| formula | symmetry | system | method | remark | result | measured |
|---|---|---|---|---|---|---|
| Cr2OTeI2 | Pmm2 | - | r²SCAN | doubtful: it includes the strain energy of another functional's geometry | enthalpy of formation -0.7 eV atom⁻¹ | - |
| AgPd2Sn | F-43m | - | SCAN | - | DOS within ~0.2 eV of EF 0.369 states/eV per atom; mean magnitude of the group velocity on the Fermi surface 9.911 10⁵ m/s | - |
| 1T-HfS2 | - | -3% biaxial strain parallel to (0001) | GW (G₀W₀@PBE) | - | calculated energy band gap 1.4 eV | unstrained HfS2 (P-3m1): band gap = 1.96 eV (indirect) |
| VSnS4 | - | ultrathin sheet, uniaxial strain of +2% in the sheet plane, transverse to the shortest primitive vector | GGA-PBE | - | DOS within ~0.2 eV of EF 0.439 states/eV per atom; spin polarisation of the electronic states near the Fermi level 59.61 %; maximum local spin moment 0.728 Bohr magnetons | - |
| NbPt2Ti3 | Pmc2_1 | - | PET-OMat-S (machine-learned potential) | - | Voigt–Reuss–Hill shear modulus 39.80 GPa; E_VRH 109.6 GPa | - |
| In7P4As3 | Cm | - | PET-MAD-S 1.6 (machine-learned potential) | - | bulk elastic modulus 61 GPa | - |
| CaZn5 | P6/mmm | - | GGA-PBEsol | - | a-axis length 5.300 Å; c-axis length 4.149 Å; density ρ 6.038 g/cm3; avg. NN distance rNN 2.658 Å | a = 5.39, c = 4.22 Å (D2d) |
| BiGa2N3 | P3m1 | - | GGA-PBEsol | doubtful: the gap is so narrow that the bands may be crossed or inverted | calculated direct band gap 0.242 eV | - |
| Cu7Co | Pmmm | at the lattice parameters of Fe7Co | vdW-DF-C09 | - | DOS within ~0.2 eV of EF 0.560 states/eV per atom; spin polarisation of the electronic states near the Fermi level -41.70 %; maximum local spin moment 1.350 Bohr magnetons | - |
| ordered Si0.5Ge2.5N4 | Pm | -3% biaxial strain in (010), no Poisson relaxation | PET-OMAD-S+D3(BJ) (machine-learned potential) | - | E_strained − E_unstrained 31.54 meV atom⁻¹; mean biaxial stress (tension positive) -14.25 GPa | - |
| kyanite (Al2SiO5) | - | +3% strain along [001], no Poisson relaxation | r²SCAN | - | harmonic mean of the directional hole effective masses 2.433 mₑ; E_strained − E_unstrained 8.855 meV atom⁻¹; uniaxial stress (tension positive) 10.55 GPa | - |
| ordered Ga0.75Al0.25As | P3m1 | +2.4% uniaxial strain parallel to [0001] | SevenNet-0+D3(BJ) (machine-learned potential) | - | lowest optical-branch frequency at the BZ center (negative for an imaginary mode) 48.32 cm^-1 | - |
| W3MoS7Se | P3m1 | - | GFN1-xTB (tight binding) | - | calculated direct band gap 0.634 eV | - |
| GeSb2Te4 | R3m | - | rVV10 | - | density ρ 5.986 g/cm3; avg. NN distance rNN 3.029 Å; a-axis length 4.355 Å; c-axis length 41.89 Å; mean distance between the antimony site and the 6 closest atoms 3.146 Å | GeSb2Te4 (stable, layered, R-3m): density = 6.467 g/cm³ (calculated from lattice parameters) |
| SnSi4C2Ge3 | Cm | +1% uniaxial strain parallel to [001] | SevenNet-l3i5 (machine-learned potential) | - | volume 18 Å³ per atom | - |
| wurtzite AlSb | P6_3mc | -1.5% biaxial strain parallel to (0001) | GGA-PBE | - | electron band mass 0.29 mₑ | unstrained AlSb (zincblende, F-43m): electron mass = 0.39 m_e (X minimum) |